Calculated properties

Tl5AlO4 [P21/c, no. 14] by r²SCAN → cell volume per atom 22.0 A^3/atom
PbHfTiSnO6 [R3m, no. 160] by r²SCAN → cell volume per atom 13.5 A^3/atom
UCoC2 [P4/nmm] by r²SCAN → cell volume per atom 11.0 A^3/atom
Zr2OsPtSb2 [P21/m, no. 11] by r²SCAN → cell volume per atom 19.6 A^3/atom
Al6Sb4Te3 [R3] by r2SCAN+rVV10 → cell volume per atom 30.1 A^3/atom
MnNi4Al3 [Im-3m, no. 229] by r²SCAN → cell volume per atom 11.9 A^3/atom
Li2CaBi2 [P-3m1] by r²SCAN → cell volume per atom 27.6 A^3/atom
Hf3Ti2TaN6 [C2/m] by r²SCAN → cell volume per atom 10.8 A^3/atom